DFT results

Q: What does r²SCAN give for A15 iron?
A: The logarithmic derivative of the magnetic moment with respect to volume is 0.60 and the B is 163 GPa.
In experiments on Fe (Im-3m), the bulk modulus is 168 GPa (293 K).

Task: estimate the r²SCAN result for Fe₄InSb₁₂ (space group No. 204).
Answer: logarithmic derivative of the magnetic moment with respect to volume 2.81 and B 72.5 GPa

Task: estimate the r²SCAN result for TiRh₂Al₃ (space group No. 123).
Answer: logarithmic derivative of the magnetic moment with respect to volume 6.13 and B 160 GPa

Q: What does r2SCAN+rVV10 give for La₆NiBi₂ (space group No. 189)?
A: The logarithmic derivative of the magnetic moment with respect to volume is 2.57 and the B is 45.1 GPa.